In3AlGa2P6 (Cm)
functional: r²SCAN+rVV10
E_mix (ref. InGaP2 and InAlP2, both Cm): 0.245 meV atom⁻¹